DFT results

r²SCAN run on ZrZnGe (#129), no spin finished: volumetric mass density = 7.39 g/cm^3, E_coh per atom = 4.23 eV atom⁻¹, density of states at the Fermi level = 0.32 per eV per atom
r²SCAN run on CuMn2O4H (#12) finished: net magnetization = 0.00 μB/atom